Calculated properties

Ga3Cu2Y (C2/m), (11-3) facet by r2SCAN+rVV10 -> work function φ 4.20 eV
Bi2TaLu6 (P-62m), (10-10) facet by r²SCAN -> work function φ 3.17 eV
TlDy (Pm-3m), (110) facet by r²SCAN -> work function φ 3.72 eV
Nb (Pm-3n), (100) facet by r²SCAN -> work function φ 3.87 eV; vs expt.: Nb (Im-3m): work function = 4.18 eV ((100) face, field emission)
Zn2Au4Ag5 (P2/m), (101) facet by r²SCAN -> work function φ 4.60 eV
Bi4TeS2 (R-3m), (10-11) facet by r2SCAN+D4 -> work function φ 4.42 eV
Sn2CuZr (P4/nmm), (113) facet by r²SCAN -> work function φ 4.42 eV
BiBa4S2 (Cmcm), (011) facet by r2SCAN+rVV10 -> work function φ 2.20 eV